Calculated properties

At the PET-OMat-S (machine-learned potential) level, Hg2STe [P3m1] (+2% [0001] uniaxial strain, lateral dimensions fixed) (remark: without LO-TO splitting) shows a maximum zone-center phonon frequency (no LO-TO splitting) of 211 cm^-1.